First-principles data

Compound	Symmetry	Case	Functional	Remark	Result
C4H3OsO4P	Cc	on the lattice of C4H3FeO4P	rev-vdW-DF2	doubtful	hole mass (harmonic mean over directions) 4.777 m_e
Ca2Sb2O7	P21	-	DFT-PBEsol	doubtful	hole mass (harmonic mean over directions) 2.531 m_e
AgAuGa2S4	P2221	-	DFT (LDA)	-	hole mass (harmonic mean over directions) 0.245 m_e
BaTiS4	C2/c	-	DFT-r2SCAN	doubtful	hole mass (harmonic mean over directions) 1.148 m_e
CsGaSe3	Cc	+1.5% shear strain between [100] and [010]	AK13	-	hole mass (harmonic mean over directions) 3.329 m_e
F6 Ti1 Zn1	P-31c	-	OFR2	doubtful	hole mass (harmonic mean over directions) 3.560 m_e
CuBi3O6	P2/m	-	mBJ	-	hole mass (harmonic mean over directions) 2.458 m_e
GeSiO4	Fdd2	-	MS0	-	hole mass (harmonic mean over directions) 2.372 m_e
orthorhombic-I ZrO2	-	+1.5% shear strain between [010] and [001]	DFT-PBEsol	-	hole mass (harmonic mean over directions) 1.954 m_e; energy relative to the unstrained cell 0.980 meV/atom; shear stress 1.881 GPa
YLuAl2O6	P-3m1	+2% uniaxial strain along [1-100]	revTPSS	-	hole mass (harmonic mean over directions) 1.172 m_e; energy relative to the unstrained cell 0.711 meV/atom; uniaxial stress, positive in tension 3.398 GPa
Rb2SiH6	Fm-3m	-2% biaxial strain in the (111) plane	vdW-DF2	-	hole mass (harmonic mean over directions) 1.462 m_e
Cl6 Li1 Na1 Pb2	R3	-	DFT-PBEsol	-	hole mass (harmonic mean over directions) 2.015 m_e; median energy of the optical transitions 6.373 eV
Ag4 Br5 Cu1	R3m	-	DFT (LDA)	-	hole mass (harmonic mean over directions) 0.665 m_e
Cu1 Se2 Y1	C2/m	-	DFT-r2SCAN	-	hole mass (harmonic mean over directions) 0.479 m_e; shear modulus (Hill average) 28.56 GPa; Young's modulus (Hill average) 73.25 GPa; Poisson's ratio (Hill average) 0.283; longitudinal speed of sound in a polycrystal 4.117 km/s
half-Heusler TiNiGe	F-43m	-	DFT-PBEsol	-	hole mass (harmonic mean over directions) 0.877 m_e; shear modulus (Hill average) 90.42 GPa; Young's modulus (Hill average) 228.3 GPa; elastic constant C11 263.9 GPa; elastic constant C12 108.3 GPa
spinel-type Li2MoO4	-	-	LAK	doubtful	hole mass (harmonic mean over directions) 1.953 m_e
O6 Sn1 Sr2 Zr1	Fm-3m	-	r2SCAN+rVV10	doubtful	hole mass (harmonic mean over directions) 1.218 m_e
N10 Ta3 V3	Amm2	+1% biaxial strain in the (001) plane, other dimensions held	DFT-r2SCAN	-	hole mass (harmonic mean over directions) 0.496 m_e; energy relative to the unstrained cell 3.070 meV/atom; mean in-plane stress, positive in tension 4.551 GPa
ZrSnSi2O8	I-4	-3% biaxial strain in the (001) plane	DFT-r2SCAN	doubtful	hole mass (harmonic mean over directions) 1.752 m_e
C20H24N4O10	P-1	-	r2SCAN+rVV10	doubtful	hole mass (harmonic mean over directions) 4.094 m_e
C4HAs5	P21/c	-	optPBE-vdW	-	hole mass (harmonic mean over directions) 1.145 m_e
Bi1 Na5 O5	C2/m	-	AM05	doubtful	hole mass (harmonic mean over directions) 5.545 m_e
Ge1 S4 Sc2	Cmme	-	DFT-PBEsol	doubtful: it relaxed to a cell whose proportions differ from the given one's by over 8%	hole mass (harmonic mean over directions) 0.298 m_e; energy relative to the I-4m2 order 5.607 meV/atom
Br1 F3 Pd1 Tl2	Amm2	+2.25% shear strain between [001] and [100]	DFT-r2SCAN	doubtful	hole mass (harmonic mean over directions) 2.352 m_e